Calculated properties

| formula | case | method | remark | result |
|---|---|---|---|---|
| near-interface oxygen vacancy in a-Al$_{2}$O$_{3}$/a-SiO$_{2}$ | 2.1 Å into the amorphous Al2O3 from interface 1, at a site bonded to 3 Al | r2SCAN | one site in one model; an unsure charge correction; a lower structure may be missing; the same calculation in HSE06 missed its lab check | Fermi level above the amorphous Al$_{2}$O$_{3}$ VBM at which charge states +2 and 0 have equal formation energy 2.96 eV |
| nitrogen vacancy near the interface of (0001)-oriented GaN with Al$_{2}$O$_{3}$ | 0.9 Å into the GaN from interface 2, the N face, (000-1), of GaN against Al2O3, at a site bonded to 1 Al + 3 Ga | HSE06 | one site in one model; one charge is only metastable; this method missed its lab check | Fermi level above the amorphous Al$_{2}$O$_{3}$ VBM at which charge states 0 and -1 have equal formation energy 5.31 eV; E$_{CBM}$(a-Al$_{2}$O$_{3}$) − ε(0/-1) 0.13 eV |
| S on O's site near the interface of amorphous Al2O3 on monolayer MoS2 | 1.0 Å into the amorphous Al2O3 from interface 1, at a site bonded to 3 Al | HSE06+D3(BJ) | one site in one model; a metastable level; includes a wider rearrangement of the stack; not converged with the cell's size; this method missed its lab check | Fermi level above the amorphous Al$_{2}$O$_{3}$ VBM at which charge states +1 and 0 have equal formation energy 1.07 eV; E$_{CBM}$(a-Al$_{2}$O$_{3}$) − ε(+1/0) 4.37 eV |
| H interstitial near the amorphous Al$_{2}$O$_{3}$/amorphous InGaZnO$_{4}$ interface | 5.2 Å into the amorphous Al2O3 from interface 2, bonded to 1 O at charge +1, bonded to 1 Al at charge -1 | HSE06 | one site in one model; one charge is only metastable; this method missed its lab check | Fermi level above the amorphous Al$_{2}$O$_{3}$ VBM at which charge states +1 and -1 have equal formation energy 3.43 eV; E$_{CBM}$(a-Al$_{2}$O$_{3}$) − ε(+1/-1) 2.01 eV |
| interstitial H near the interface of Al2O3 on Si(001) | 0.2 Å into the Si from interface 2, the lower (001) face of Si against Al2O3, bonded to 1 O at charge +1, bonded to 1 Si at charge -1 | HSE06 | one site in one model; a metastable level; this method missed its lab check | Fermi level above the amorphous Al$_{2}$O$_{3}$ VBM at which charge states 0 and -1 have equal formation energy 3.81 eV; E$_{CBM}$(a-Al$_{2}$O$_{3}$) − ε(0/-1) 1.63 eV |
| O interstitial near the amorphous Al$_{2}$O$_{3}$/amorphous InGaZn$_{4}$O$_{7}$ interface | 0.3 Å into the amorphous Al2O3 from interface 2, bonded to 1 Al + 1 O at charge 0, bonded to 2 Al + 1 Ga at charge -2 | HSE06 | one site in one model; a metastable level; not converged with the cell's size; this method missed its lab check | Fermi level above the amorphous Al$_{2}$O$_{3}$ VBM at which charge states -1 and -2 have equal formation energy 1.53 eV; E$_{CBM}$(a-Al$_{2}$O$_{3}$) − ε(-1/-2) 3.91 eV |
| near-interface Ga dangling bond backed by three As, Al$_{2}$O$_{3}$ on In$_{0.5}$Ga$_{0.5}$As(110) | 1.1 Å into the In0.5Ga0.5As from interface 1, the upper (110) face of In0.5Ga0.5As against Al2O3 | HSE06 | one site in one model; one charge is only metastable; a charge may be bound only by the small cell; this method failed its lab check on Si and SiC | Fermi level above the amorphous Al$_{2}$O$_{3}$ VBM at which charge states 0 and -1 have equal formation energy 4.93 eV; E$_{CBM}$(a-Al$_{2}$O$_{3}$) − ε(0/-1) 0.51 eV |